Computed values

When an O atom (bonded to 3 In and 1 Zn; to 2 In and 1 Zn without the defect; 2.51 Å from the defect) at interstitial H (charge -1; as H on metal; nearest metals In at 1.8 Å, In at 2.0 Å, Zn at 2.4 Å, Zn at 2.7 Å and In at 3.2 Å) in amorphous In-Ga-Zn oxide (In:Ga:Zn = 2:1:2) is calculated with r2SCAN meta-GGA (remark: not checked against measurements; a learned potential made the glass; usually not the lowest form at this charge; without the cell's charged background, about 0.2 eV higher per unit of positive charge; with the core hole its sign may differ), the initial-state O 1s binding-energy shift (relative to its element's mean in the defect-free film) is 0.04 eV and the initial-state O 1s binding-energy shift (relative to the same atom without the defect) is -0.25 eV. When an O atom (bonded to 1 In, 2 Ga and 1 Zn; 3.60 Å from the defect) at an O vacancy (charge 0; the missing O was bonded to 1 In and 2 Zn; nearest metals Zn at 1.6 Å, In at 1.6 Å, Zn at 1.9 Å, Ga at 3.4 Å and Ga at 3.6 Å) in amorphous phase of In-Ga-Zn-O with 1:2:1 cation stoichiometry is calculated with r2SCAN meta-GGA (remark: not checked against measurements; a learned potential made the glass; with the core hole its sign may differ), the initial-state O 1s binding-energy shift (relative to its element's mean in the defect-free film) is 0.46 eV and the initial-state O 1s binding-energy shift (relative to the same atom without the defect) is -0.12 eV. When an O atom (bonded to 2 Ga; 3.34 Å from the defect) at interstitial H (charge +1; as a hydroxyl; nearest metals Ga at 2.3 Å, Zn at 2.4 Å, Zn at 2.8 Å, Ga at 3.0 Å and Ga at 3.3 Å) in amorphous Ga-Zn mixed oxide with a molar Ga-to-Zn ratio of 5:1 is calculated with r2SCAN meta-GGA (remark: not checked against measurements; a learned potential made the glass; without the cell's charged background, about 0.2 eV higher per unit of positive charge; with the core hole its sign may differ), the initial-state O 1s binding-energy shift (relative to its element's mean in the defect-free film) is -0.46 eV and the initial-state O 1s binding-energy shift (relative to the same atom without the defect) is 0.15 eV. We ran r2SCAN meta-GGA on an O atom (bonded to 2 In and 2 Ga; 3.01 Å from the defect) at interstitial H (charge -1; as a hydroxyl; nearest metals Ga at 2.4 Å, Zn at 2.4 Å, In at 2.5 Å, In at 2.8 Å and Ga at 3.3 Å) in a-InGaZnO4 (cooling rate 3 K/ps) (remark: not checked against measurements; a learned potential made the glass; it may ionize in a larger cell; metals trap two of the electrons, and in HSE06 such forms are almost never as stable as charge +1; includes a lasting rearrangement of the glass; without the cell's charged background, about 0.2 eV higher per unit of positive charge; with the core hole its sign may differ) and found that its initial-state O 1s binding-energy shift (relative to its element's mean in the defect-free film) is 0.58 eV and its initial-state O 1s binding-energy shift (relative to the same atom without the defect) is -0.13 eV. We ran r2SCAN meta-GGA on an O atom (bonded to 3 In and 1 Ga; 3.37 Å from the defect) at an O vacancy holding one H (charge +1; as H on metal; the missing O was bonded to 3 In and 1 Ga; nearest metals Ga at 1.8 Å, In at 2.2 Å, In at 2.3 Å, In at 2.8 Å and Ga at 3.4 Å) in amorphous In-Ga oxide (In:Ga = 3:1) (remark: not checked against measurements; a learned potential made the glass; without the cell's charged background, about 0.2 eV higher per unit of positive charge; with the core hole its sign may differ) and found that its initial-state O 1s binding-energy shift (relative to its element's mean in the defect-free film) is 0.26 eV and its initial-state O 1s binding-energy shift (relative to the same atom without the defect) is 0.12 eV. We ran r2SCAN meta-GGA on an O atom (bonded to 2 In, 1 Ga and 1 Zn; 3.32 Å from the defect) at interstitial H (charge +1; as a hydroxyl; nearest metals In at 2.7 Å, In at 2.8 Å, Zn at 2.8 Å, Zn at 2.8 Å and Ga at 3.1 Å) in amorphous phase of In-Ga-Zn-O with 2:1:3 cation stoichiometry (remark: not checked against measurements; a learned potential made the glass; includes a lasting rearrangement of the glass; without the cell's charged background, about 0.2 eV higher per unit of positive charge; with the core hole its sign may differ) and found that its initial-state O 1s binding-energy shift (relative to its element's mean in the defect-free film) is 0.38 eV and its initial-state O 1s binding-energy shift (relative to the same atom without the defect) is 0.04 eV. We ran r2SCAN meta-GGA on an O atom (bonded to 1 In and 2 Ga; 3.99 Å from the defect) at interstitial H (charge -1; as H on metal; nearest metals Ga at 1.6 Å, Ga at 1.9 Å, Ga at 2.6 Å, Ga at 2.9 Å and Ga at 3.0 Å) in amorphous In-Ga mixed oxide with a molar In-to-Ga ratio of 1:5 (remark: not checked against measurements; a learned potential made the glass; usually not the lowest form at this charge; without the cell's charged background, about 0.2 eV higher per unit of positive charge; with the core hole its sign may differ) and found that its initial-state O 1s binding-energy shift (relative to its element's mean in the defect-free film) is -0.29 eV and its initial-state O 1s binding-energy shift (relative to the same atom without the defect) is -0.11 eV. We ran r2SCAN meta-GGA on an O atom (bonded to 4 In; 2.80 Å from the defect) at an O vacancy with one H 2.7 Å away (charge -1; as H on metal; the missing O was bonded to 3 In and 1 Zn; the metals nearest to the vacant site are In at 1.5 Å, In at 2.1 Å, Zn at 2.2 Å, In at 2.4 Å and In at 3.7 Å) in amorphous In-Zn mixed oxide with a molar In-to-Zn ratio of 2:1 (remark: not checked against measurements; a learned potential made the glass; it may ionize in a larger cell; metals trap two of the electrons, and in HSE06 such forms are almost never as stable as charge +1; without the cell's charged background, about 0.2 eV higher per unit of positive charge; with the core hole its sign may differ) and found that its initial-state O 1s binding-energy shift (relative to its element's mean in the defect-free film) is 0.39 eV and its initial-state O 1s binding-energy shift (relative to the same atom without the defect) is -0.26 eV.